formula	symmetry	method	result
Zn4Si	I4/m	r2SCAN	transport spin polarisation P_t (negative for minority spin) 0.00 %; lowest intraband plasma frequency over all polarization directions 9.97 eV; maximum plasma frequency over all directions 10.27 eV; ρ × λ 7.5 10⁻¹⁶ Ω m²; resistivity times electron mean free path along the axis where the product is smallest 7.2 10⁻¹⁶ Ω m²; worst-axis ρλ product 7.6 10⁻¹⁶ Ω m²
YRu3B2	P6/mmm	r²SCAN+rVV10	transport spin polarisation P_t (negative for minority spin) 0.00 %; root-mean-square Fermi speed ⟨v_F²⟩^(1/2) 4.16 10⁵ m/s; lowest intraband plasma frequency over all polarization directions 3.93 eV; ρ × λ 11.3 10⁻¹⁶ Ω m²; resistivity times electron mean free path along the axis where the product is smallest 8.8 10⁻¹⁶ Ω m²; worst-axis ρλ product 13.1 10⁻¹⁶ Ω m²
NaYTiNbO6	P21	r²SCAN+rVV10	transport spin polarisation P_t (negative for minority spin) 100 %; root-mean-square Fermi speed ⟨v_F²⟩^(1/2) 1.85 10⁵ m/s; lowest intraband plasma frequency over all polarization directions 1.31 eV; ρ × λ 45.6 10⁻¹⁶ Ω m²; resistivity times electron mean free path along the axis where the product is smallest 32.1 10⁻¹⁶ Ω m²; worst-axis ρλ product 68.3 10⁻¹⁶ Ω m²
NaW3Te3	P63/m	r²SCAN+rVV10	transport spin polarisation P_t (negative for minority spin) 0.00 %; root-mean-square Fermi speed ⟨v_F²⟩^(1/2) 4.02 10⁵ m/s; lowest intraband plasma frequency over all polarization directions 0.20 eV; ρ × λ 105.2 10⁻¹⁶ Ω m²; resistivity times electron mean free path along the axis where the product is smallest 36.6 10⁻¹⁶ Ω m²; Drude plasma frequency for E ∥ a 0.20 eV
NaBi	P4/mmm	r²SCAN+rVV10	transport spin polarisation P_t (negative for minority spin) 0.00 %; root-mean-square Fermi speed ⟨v_F²⟩^(1/2) 14.10 10⁵ m/s; lowest intraband plasma frequency over all polarization directions 3.52 eV; ρ × λ 12.5 10⁻¹⁶ Ω m²; resistivity times electron mean free path along the axis where the product is smallest 9.4 10⁻¹⁶ Ω m²; worst-axis ρλ product 34.6 10⁻¹⁶ Ω m²
YTe	P63/mmc	r²SCAN+rVV10	transport spin polarisation P_t (negative for minority spin) 0.00 %; root-mean-square Fermi speed ⟨v_F²⟩^(1/2) 4.62 10⁵ m/s; lowest intraband plasma frequency over all polarization directions 3.15 eV; ρ × λ 19.7 10⁻¹⁶ Ω m²; resistivity times electron mean free path along the axis where the product is smallest 13.8 10⁻¹⁶ Ω m²; worst-axis ρλ product 25.3 10⁻¹⁶ Ω m²
PtGe2	Pnnm	r2SCAN	transport spin polarisation P_t (negative for minority spin) 0.00 %; lowest intraband plasma frequency over all polarization directions 3.91 eV; maximum plasma frequency over all directions 5.00 eV; ρ × λ 17.1 10⁻¹⁶ Ω m²; resistivity times electron mean free path along the axis where the product is smallest 14.0 10⁻¹⁶ Ω m²; worst-axis ρλ product 19.9 10⁻¹⁶ Ω m²
ordered Mg0.25Hg0.75	Pm-3m	r2SCAN	transport spin polarisation P_t (negative for minority spin) 0.00 %; lowest intraband plasma frequency over all polarization directions 8.08 eV; maximum plasma frequency over all directions 8.08 eV; ρ × λ 10.1 10⁻¹⁶ Ω m²; resistivity times electron mean free path along the axis where the product is smallest 10.1 10⁻¹⁶ Ω m²; worst-axis ρλ product 10.1 10⁻¹⁶ Ω m²
L12 Cu3Al	Pm-3m	r2SCAN	transport spin polarisation P_t (negative for minority spin) 0.00 %; lowest intraband plasma frequency over all polarization directions 9.18 eV; maximum plasma frequency over all directions 9.18 eV; ρ × λ 6.9 10⁻¹⁶ Ω m²; resistivity times electron mean free path along the axis where the product is smallest 6.9 10⁻¹⁶ Ω m²; worst-axis ρλ product 6.9 10⁻¹⁶ Ω m²
HgSiN	P-3m1	r²SCAN+rVV10	transport spin polarisation P_t (negative for minority spin) 0.00 %; root-mean-square Fermi speed ⟨v_F²⟩^(1/2) 8.73 10⁵ m/s; lowest intraband plasma frequency over all polarization directions 1.01 eV; ρ × λ 23.7 10⁻¹⁶ Ω m²; resistivity times electron mean free path along the axis where the product is smallest 16.4 10⁻¹⁶ Ω m²; worst-axis ρλ product 217.6 10⁻¹⁶ Ω m²
ordered In0.25Ga0.75	Pm-3m	r²SCAN+rVV10	transport spin polarisation P_t (negative for minority spin) 0.00 %; root-mean-square Fermi speed ⟨v_F²⟩^(1/2) 15.54 10⁵ m/s; lowest intraband plasma frequency over all polarization directions 11.20 eV; ρ × λ 6.5 10⁻¹⁶ Ω m²; resistivity times electron mean free path along the axis where the product is smallest 6.5 10⁻¹⁶ Ω m²; worst-axis ρλ product 6.5 10⁻¹⁶ Ω m²
ScTiCu3	I4mm	r2SCAN	transport spin polarisation P_t (negative for minority spin) -56 %; lowest intraband plasma frequency over all polarization directions 3.30 eV; maximum plasma frequency over all directions 3.70 eV; ρ × λ 15.0 10⁻¹⁶ Ω m²; resistivity times electron mean free path along the axis where the product is smallest 14.1 10⁻¹⁶ Ω m²; worst-axis ρλ product 17.3 10⁻¹⁶ Ω m²
ScZr	P-6m2	r2SCAN	transport spin polarisation P_t (negative for minority spin) -22 %; lowest intraband plasma frequency over all polarization directions 3.20 eV; maximum plasma frequency over all directions 3.38 eV; ρ × λ 14.0 10⁻¹⁶ Ω m²; resistivity times electron mean free path along the axis where the product is smallest 13.7 10⁻¹⁶ Ω m²; worst-axis ρλ product 14.5 10⁻¹⁶ Ω m²
Zr3O2	R-3c	r2SCAN	transport spin polarisation P_t (negative for minority spin) 0.00 %; lowest intraband plasma frequency over all polarization directions 1.46 eV; maximum plasma frequency over all directions 1.92 eV; ρ × λ 60.2 10⁻¹⁶ Ω m²; resistivity times electron mean free path along the axis where the product is smallest 42.5 10⁻¹⁶ Ω m²; worst-axis ρλ product 76.0 10⁻¹⁶ Ω m²
BaAcC4	C2/m	r2SCAN	transport spin polarisation P_t (negative for minority spin) 0.00 %; lowest intraband plasma frequency over all polarization directions 2.73 eV; maximum plasma frequency over all directions 4.04 eV; ρ × λ 29.7 10⁻¹⁶ Ω m²; resistivity times electron mean free path along the axis where the product is smallest 24.2 10⁻¹⁶ Ω m²; worst-axis ρλ product 44.3 10⁻¹⁶ Ω m²
ordered Hf0.5Zr0.5N	R-3m	r2SCAN	transport spin polarisation P_t (negative for minority spin) 0.00 %; lowest intraband plasma frequency over all polarization directions 2.55 eV; maximum plasma frequency over all directions 3.31 eV; ρ × λ 28.2 10⁻¹⁶ Ω m²; resistivity times electron mean free path along the axis where the product is smallest 23.9 10⁻¹⁶ Ω m²; worst-axis ρλ product 43.8 10⁻¹⁶ Ω m²
AgGa3	R-3m	r2SCAN	transport spin polarisation P_t (negative for minority spin) 0.00 %; lowest intraband plasma frequency over all polarization directions 6.62 eV; maximum plasma frequency over all directions 9.42 eV; ρ × λ 9.1 10⁻¹⁶ Ω m²; resistivity times electron mean free path along the axis where the product is smallest 7.7 10⁻¹⁶ Ω m²; worst-axis ρλ product 13.8 10⁻¹⁶ Ω m²
CuBi	Pmma	r²SCAN+rVV10	transport spin polarisation P_t (negative for minority spin) 0.00 %; root-mean-square Fermi speed ⟨v_F²⟩^(1/2) 8.41 10⁵ m/s; lowest intraband plasma frequency over all polarization directions 2.10 eV; ρ × λ 19.1 10⁻¹⁶ Ω m²; resistivity times electron mean free path along the axis where the product is smallest 12.5 10⁻¹⁶ Ω m²; worst-axis ρλ product 74.2 10⁻¹⁶ Ω m²
Pb2AsS	R-3m	r²SCAN+rVV10	transport spin polarisation P_t (negative for minority spin) 0.00 %; root-mean-square Fermi speed ⟨v_F²⟩^(1/2) 5.91 10⁵ m/s; lowest intraband plasma frequency over all polarization directions 4.90 eV; ρ × λ 12.4 10⁻¹⁶ Ω m²; resistivity times electron mean free path along the axis where the product is smallest 11.9 10⁻¹⁶ Ω m²; worst-axis ρλ product 13.6 10⁻¹⁶ Ω m²
Zn3In	P63/mmc	r²SCAN+rVV10	transport spin polarisation P_t (negative for minority spin) 0.00 %; root-mean-square Fermi speed ⟨v_F²⟩^(1/2) 13.86 10⁵ m/s; lowest intraband plasma frequency over all polarization directions 9.42 eV; ρ × λ 7.7 10⁻¹⁶ Ω m²; resistivity times electron mean free path along the axis where the product is smallest 7.3 10⁻¹⁶ Ω m²; worst-axis ρλ product 7.9 10⁻¹⁶ Ω m²
Hf3Pd	Cmcm	r2SCAN	transport spin polarisation P_t (negative for minority spin) 0.00 %; lowest intraband plasma frequency over all polarization directions 1.97 eV; maximum plasma frequency over all directions 2.98 eV; ρ × λ 20.8 10⁻¹⁶ Ω m²; resistivity times electron mean free path along the axis where the product is smallest 13.9 10⁻¹⁶ Ω m²; worst-axis ρλ product 29.8 10⁻¹⁶ Ω m²
CaZn2Si2	I4/mmm	r2SCAN	transport spin polarisation P_t (negative for minority spin) 0.00 %; lowest intraband plasma frequency over all polarization directions 3.44 eV; maximum plasma frequency over all directions 4.31 eV; ρ × λ 27.4 10⁻¹⁶ Ω m²; resistivity times electron mean free path along the axis where the product is smallest 25.2 10⁻¹⁶ Ω m²; worst-axis ρλ product 33.1 10⁻¹⁶ Ω m²
CaY4Ni2Bi	I4/mcm	r2SCAN	transport spin polarisation P_t (negative for minority spin) 0.00 %; lowest intraband plasma frequency over all polarization directions 1.87 eV; maximum plasma frequency over all directions 2.01 eV; ρ × λ 31.7 10⁻¹⁶ Ω m²; resistivity times electron mean free path along the axis where the product is smallest 31.3 10⁻¹⁶ Ω m²; worst-axis ρλ product 32.6 10⁻¹⁶ Ω m²
Cs2TlPbF6	Fm-3m	r²SCAN+rVV10	transport spin polarisation P_t (negative for minority spin) 0.00 %; root-mean-square Fermi speed ⟨v_F²⟩^(1/2) 4.05 10⁵ m/s; lowest intraband plasma frequency over all polarization directions 2.23 eV; ρ × λ 41.4 10⁻¹⁶ Ω m²; resistivity times electron mean free path along the axis where the product is smallest 41.4 10⁻¹⁶ Ω m²; worst-axis ρλ product 41.4 10⁻¹⁶ Ω m²
HgIn3C2	Pmma	r2SCAN	transport spin polarisation P_t (negative for minority spin) 0.00 %; lowest intraband plasma frequency over all polarization directions 0.87 eV; maximum plasma frequency over all directions 6.49 eV; ρ × λ 18.0 10⁻¹⁶ Ω m²; resistivity times electron mean free path along the axis where the product is smallest 12.1 10⁻¹⁶ Ω m²; worst-axis ρλ product 250.3 10⁻¹⁶ Ω m²
Ag3Hg2In	P2/c	r2SCAN	transport spin polarisation P_t (negative for minority spin) 0.00 %; lowest intraband plasma frequency over all polarization directions 6.84 eV; maximum plasma frequency over all directions 7.80 eV; ρ × λ 11.7 10⁻¹⁶ Ω m²; resistivity times electron mean free path along the axis where the product is smallest 10.2 10⁻¹⁶ Ω m²; worst-axis ρλ product 13.0 10⁻¹⁶ Ω m²
CrB-type NiB	-	r2SCAN	transport spin polarisation P_t (negative for minority spin) 0.00 %; lowest intraband plasma frequency over all polarization directions 4.30 eV; maximum plasma frequency over all directions 5.72 eV; ρ × λ 10.9 10⁻¹⁶ Ω m²; resistivity times electron mean free path along the axis where the product is smallest 8.7 10⁻¹⁶ Ω m²; worst-axis ρλ product 14.3 10⁻¹⁶ Ω m²
HgBSe	R-3m	r²SCAN+rVV10	transport spin polarisation P_t (negative for minority spin) 0.00 %; root-mean-square Fermi speed ⟨v_F²⟩^(1/2) 4.37 10⁵ m/s; lowest intraband plasma frequency over all polarization directions 0.57 eV; ρ × λ 115.5 10⁻¹⁶ Ω m²; resistivity times electron mean free path along the axis where the product is smallest 82.6 10⁻¹⁶ Ω m²; worst-axis ρλ product 562.4 10⁻¹⁶ Ω m²
MoCoB	Pnma	r2SCAN	transport spin polarisation P_t (negative for minority spin) 0.00 %; lowest intraband plasma frequency over all polarization directions 1.69 eV; maximum plasma frequency over all directions 2.27 eV; ρ × λ 35.6 10⁻¹⁶ Ω m²; resistivity times electron mean free path along the axis where the product is smallest 26.3 10⁻¹⁶ Ω m²; worst-axis ρλ product 44.2 10⁻¹⁶ Ω m²
IrGa2	Fm-3m	r²SCAN+rVV10	transport spin polarisation P_t (negative for minority spin) 0.00 %; root-mean-square Fermi speed ⟨v_F²⟩^(1/2) 9.71 10⁵ m/s; lowest intraband plasma frequency over all polarization directions 7.74 eV; ρ × λ 8.5 10⁻¹⁶ Ω m²; resistivity times electron mean free path along the axis where the product is smallest 8.5 10⁻¹⁶ Ω m²; worst-axis ρλ product 8.5 10⁻¹⁶ Ω m²
L12 MgAg3	Pm-3m	r2SCAN	transport spin polarisation P_t (negative for minority spin) 0.00 %; lowest intraband plasma frequency over all polarization directions 8.84 eV; maximum plasma frequency over all directions 8.84 eV; ρ × λ 8.8 10⁻¹⁶ Ω m²; resistivity times electron mean free path along the axis where the product is smallest 8.8 10⁻¹⁶ Ω m²; worst-axis ρλ product 8.8 10⁻¹⁶ Ω m²
Sc27Os9C34	Cm	r²SCAN+rVV10	transport spin polarisation P_t (negative for minority spin) 0.00 %; root-mean-square Fermi speed ⟨v_F²⟩^(1/2) 2.83 10⁵ m/s; lowest intraband plasma frequency over all polarization directions 0.76 eV; ρ × λ 35.8 10⁻¹⁶ Ω m²; resistivity times electron mean free path along the axis where the product is smallest 14.3 10⁻¹⁶ Ω m²; worst-axis ρλ product 187.6 10⁻¹⁶ Ω m²